Computed values

Within r²SCAN, Zn$_{3}$MgCa$_{2}$Si$_{4}$ in P$\bar{4}$m2 is found to have a density of 3.67 g/cm3. Within r²SCAN, La$_{5}$Ca$_{3}$ in P4/mmm is found to have a density of 4.19 g/cm3.